Computed values

crystal, system, theory, remark, result
exchange reaction IrF6(g) + Ga(CH3)3(g) → Ir(CH3)F5(g) + Ga(CH3)2F(g), -, ωB97M-V//ωB97X-D3(BJ), not checked against measurements; DFT didn't confirm the whole path; strong spin-orbit coupling is left out, "transition-state enthalpy at 298 K (relative to the separated reactants, quartet path, step 2 of 2) -123.6 kJ/mol"
gas-phase reaction Hf(MeCp)2(CH3)2 + HOSiH2OSiH2OH → Hf(OSiH2OSiH2OH)(MeCp)2(CH3) + CH4, path: direct proton transfer from the second OH; second reactant: a molecular model of a pair of neighbouring silanols; surface modeled: silica, r²SCAN-D4//ωB97X-D3(BJ), not checked against measurements, "transition-state enthalpy at 298 K (relative to the separated reactants, singlet path, step 1 of 2) 3.4 kJ/mol"
gas-phase oxidative addition of H2S to Rh(acac) giving RhH(acac)(SH), acac: acetylacetonate, PW6B95-D3(BJ)//ωB97X-D3(BJ), "the same calculation in ωB97M-V missed its lab check on activation energies; a ground state's spin is unsure; part of the path wasn't followed, so the barrier may be higher", "transition-state enthalpy at 298 K (relative to the separated reactants, triplet path) -71.8 kJ/mol"
exchange reaction MoH(O)2Cl(g) + AlH3(g) → MoH2(O)2(g) + AlH2Cl(g), -, PW6B95-D3(BJ)//ωB97X-D3(BJ), not checked against measurements; one step's saddle wasn't found in DFT, "transition-state enthalpy at 298 K (relative to the separated reactants, singlet path, step 1 of 2) -94.1 kJ/mol"
gas-phase oxidative-addition pathway from Ru(CH2CHCH2)2 + SiH2Cl2 to Ru(CH2CHCH2)2(SiH2Cl)Cl, -, r²SCAN-D4//ωB97X-D3(BJ), the same calculation in ωB97M-V missed its lab check on activation energies, "transition-state enthalpy at 298 K (relative to the separated reactants, singlet path, step 2 of 2) -55.5 kJ/mol"
gas-phase ligand exchange MoCp2Cl2 + AlCl3 → MoCpCl3 + AlCpCl2, -, PW6B95-D3(BJ)//ωB97X-D3(BJ), not checked against measurements; spin-contaminated, "transition-state enthalpy at 298 K (relative to the separated reactants, singlet path, step 1 of 2) 58.7 kJ/mol"
gas-phase ligand-exchange reaction Mo(N(CH3)2)4 + AlH3 → MoH(N(CH3)2)3 + AlH2(N(CH3)2), -, PBE0-D3(BJ)//ωB97X-D3(BJ), not checked against measurements, "transition-state enthalpy at 298 K (relative to the separated reactants, singlet path, step 2 of 2) -112.8 kJ/mol"
gas-phase ligand exchange BBr3 + Al(N(CH3)2)3 → BBr2N(CH3)2 + Al(N(CH3)2)2Br, -, r²SCAN-D4//ωB97X-D3(BJ), not checked against measurements, "transition-state enthalpy at 298 K (relative to the separated reactants, singlet path, step 2 of 2) -172.7 kJ/mol"
gas-phase ligand exchange Ir(hfac)(CO)2 + BH3 → IrH(CO)2 + BH2OC(CF3)(CHC(CF3)(O)), hfac: hexafluoroacetylacetonate, PBE0-D3(BJ)//ωB97X-D3(BJ), not checked against measurements, "transition-state enthalpy at 298 K (relative to the separated reactants, singlet path, step 1 of 2) -0.7 kJ/mol"
gas-phase ligand exchange MoH2(EtCp)2 + AlH3 → MoH3(EtCp) + AlH2(EtCp), -, ωB97M-V//ωB97X-D3(BJ), not checked against measurements, "transition-state enthalpy at 298 K (relative to the separated reactants, singlet path, step 1 of 2) 85.8 kJ/mol"
exchange reaction MoO2(CH3)Cl(g) + Al(CH3)3(g) → MoO2(CH3)2(g) + Al(CH3)2Cl(g), -, PW6B95-D3(BJ)//ωB97X-D3(BJ), "not checked against measurements; the saddle lies below the separated products; part of the path wasn't followed, so the barrier may be higher", "transition-state enthalpy at 298 K (relative to the separated reactants, singlet path) -50.0 kJ/mol"
gas-phase ligand exchange Ni(acac)2 + AlH(CH3)2 → NiH(acac) + Al(acac)(CH3)2, acac: acetylacetonate, PBE0-D3(BJ)//ωB97X-D3(BJ), not checked against measurements; a ground state's spin is unsure, "transition-state enthalpy at 298 K (relative to the separated reactants, triplet path, step 2 of 2) -116.8 kJ/mol"
gas-phase protolysis Ti(CH3)2Cp2 + HI → Ti(CH3)2CpI + CpH, -, PBE0-D3(BJ)//ωB97X-D3(BJ), the same calculation in ωB97M-V missed its lab check on activation energies, "transition-state enthalpy at 298 K (relative to the separated reactants, singlet path, step 1 of 2) 76.8 kJ/mol"
gas-phase ligand exchange Ni(CH2CHCH2)Cp + SiF4 → NiCpF + SiF3CH2CHCH2, -, PBE0-D3(BJ)//ωB97X-D3(BJ), not checked against measurements; spin-contaminated, "transition-state enthalpy at 298 K (relative to the separated reactants, singlet path, step 2 of 2) 107.6 kJ/mol"
exchange reaction Ta(CH3)3Cl2(g) + Zn(C2H5)2(g) → Ta(C2H5)(CH3)2Cl2(g) + Zn(C2H5)(CH3)(g), -, PW6B95-D3(BJ)//ωB97X-D3(BJ), not checked against measurements; DFT didn't confirm the whole path, "transition-state enthalpy at 298 K (relative to the separated reactants, singlet path, step 2 of 2) 8.9 kJ/mol"
the gas-phase ligand exchange RhCl(PF3)2 + SiH(CH3)3 → RhH(PF3)2 + SiCl(CH3)3, -, r²SCAN-D4//ωB97X-D3(BJ), not checked against measurements; one step's saddle wasn't found in DFT, "transition-state enthalpy at 298 K (relative to the separated reactants, singlet path, step 2 of 2) -65.6 kJ/mol"
exchange reaction ReF6(g) + BCl3(g) → ReClF5(g) + BCl2F(g), -, PW6B95-D3(BJ)//ωB97X-D3(BJ), not checked against measurements; strong spin-orbit coupling is left out, "transition-state enthalpy at 298 K (relative to the separated reactants, doublet path, step 1 of 2) 80.5 kJ/mol"